Computed values

* BaLaCuS2Se in Cmcm: DFT (r2SCAN) CBM effective mass 0.71 m₀
* Ti4Mn3Ru in Pmmm: DFT (r2SCAN) (remark: doubtful) magnetization M 0.3 μ_B/atom